GdReO4Br2 in I-4m2 by r²SCAN+rVV10 => net spin moment 0.00 Bohr magnetons per atom